Simulation summary

## LaCuO3 (P21/c, No. 14)
r2SCAN results
occupation n_2p per O atom: 4.8
barycentre of the filled part of the O 2p band referenced to the valence band edge Ev: -2.34 eV

## ZrAuGa (F-43m, No. 216)
r2SCAN results
splitting of the top two valence bands: 0.00 eV